DFT results

r2SCAN+rVV10//rev-vdW-DF2 predicts that CH3C(C)NCHCHN on the Al/Ni-terminated (110) surface of NiAl (remark: the same calculation in rev-vdW-DF2 missed its lab check) has a formation energy taking CH4(g), NH3(g) and H2(g) as reference states of 6.85 eV.

rev-vdW-DF2 gives CH3C(C)NCCH adsorbed on Co/Si-terminated CoSi(100) (remark: this method missed its lab check) a formation energy taking CH4(g), NH3(g) and H2(g) as reference states of 6.65 eV.

r²SCAN gives H_i near the o-HfO2(100)/a-SiO2 interface (0.8 Å into the amorphous SiO2 from interface 2, bonded to 1 O at charge +1, bonded to 2 Hf at charge -1, Fermi level at the VBM of orthorhombic HfO2, against H2 molecules) (remark: one site in one model; its depth differs with its charge; not checked against measurements) a ΔEf, charge state -1 of 4.57 eV.

optB88-vdW//rev-vdW-DF2 predicts that H* on Mo(110) with 5.3 pre-adsorbed Cl* per nm² (1.12 nm² cell) (remark: the same calculation in rev-vdW-DF2 missed its lab check on clean surfaces) has a H2(g)-referenced formation energy of -0.53 eV and a coverage-induced change in adsorption energy from the clean surface (positive if weaker) of 0.14 eV.

DD-PBE0 gives O_i in a-In-Ga-O (In:Ga = 3:1) (at a site where it rests at charge 0 as a peroxide ion, with O bonded to In at 2.16 Å, In at 2.25 Å, In at 2.45 Å, and O bonded to Ga at 2.01 Å, In at 2.10 Å, Fermi level at the conduction band minimum, against ½O2) (remark: a learned potential made the glass; not checked against measurements, and a related check on crystals missed; one site in one model) a ΔEf (charge 0) of 0.71 eV and a ΔEf (charge -2) of -0.95 eV.

HSE06 gives an interstitial N2 molecule in amorphous In-Ga-Zn oxide (In:Ga:Zn = 10:1:1) (at a site beside a void where it rests at charge 0 as an N2 molecule, with N bonded to In at 2.61 Å, and N bonded to no metal, Fermi level at the conduction band minimum, against N2 gas) (remark: a learned potential made the glass; not checked against measurements; without dispersion; one site in one model) a ΔEf (charge 0) of 1.84 eV.

r2SCAN+rVV10//rev-vdW-DF2 predicts that SiBr2I bound to the Si-terminated (210) face of HfSi (unit cell with b < c < a) (remark: the same calculation in rev-vdW-DF2 missed its lab check) has a ΔEf [HBr(g)/SiH4(g)/HI(g)/H2(g) reference] of -4.61 eV.

optB86b-vdW on r2SCAN geometries gives a neutral C vacancy in MoC in P-6m2 (remark: not checked against measurements) a formation energy referenced to diamond of 2.12 eV.

rev-vdW-DF2 gives CH3C(C)CH2 adspecies on the Si termination of TaSi2(10-12) (remark: this method missed its lab check; the surface itself rearranges) a formation energy w.r.t. CH4(g) + H2(g) of 3.00 eV.

r2SCAN+rVV10//rev-vdW-DF2 predicts that atomic Si on Si-precovered Ir(111) (7.8 Si/nm²) (1.03 nm² cell) (remark: the same calculation in rev-vdW-DF2 missed its lab check on clean surfaces) has a formation energy w.r.t. SiH4(g) + H2(g) of -0.76 eV and a coverage-induced change in adsorption energy from the clean surface (positive if weaker) of 0.94 eV.

HSE06 predicts that the O-site F dopant in amorphous InGaZnO (In/Ga/Zn = 2/3/1) (mean over 3 sites with 2 In + 1 Ga around the defect's anion, Fermi level at the conduction band minimum, against ½F2 and ½O2) (remark: a learned potential made the glass; not checked against measurements) has a ΔEf (charge +1) of -0.72 eV.

RPBE//rev-vdW-DF2 gives CCH2CH2CCCH2CHC adsorbed on Ru(0001) (remark: the same calculation in rev-vdW-DF2 missed its lab check) a formation energy w.r.t. CH4(g) + H2(g) of 9.03 eV.

DD-PBE0 gives a defect of charge +2 consisting of holes self-trapped as a peroxide in an amorphous oxide of indium, gallium and zinc in the atomic ratio 4:1:1 (on atoms within a few Å of an O site at the top of the valence band, originally bonded to Ga at 1.83 Å, Zn at 1.94 Å, Zn at 2.10 Å, In at 2.17 Å, Fermi level at the conduction band minimum, against the perfect film) (remark: a learned potential made the glass; not checked against measurements, and a related check on crystals missed; one site in one model) a ΔEf (charge +2) of 3.30 eV.

r2SCAN+rVV10//rev-vdW-DF2 predicts that CCN adsorbed on Rh(111) (remark: the same calculation in rev-vdW-DF2 missed its lab check; the slab's lower magnetic state isn't used) has a formation energy taking CH4(g), NH3(g) and H2(g) as reference states of 4.10 eV.

r2SCAN+rVV10//rev-vdW-DF2 predicts that PO/C54-TiSi2(111) (Si-terminated) (remark: the same calculation in rev-vdW-DF2 missed its lab check) has a formation energy taking H2O(g), PH3(g) and H2(g) as reference states of -0.84 eV.

HISS gives F on O's site in amorphous InGaZnO4 of low density (4.75 g/cm³) (at an O site originally bonded to Ga at 1.83 Å, In at 2.10 Å, In at 2.21 Å, Fermi level at the conduction band minimum, against ½F2 and ½O2) (remark: a learned potential made the glass; not checked against measurements; one site in one model) a ΔEf (charge +1) of -0.19 eV.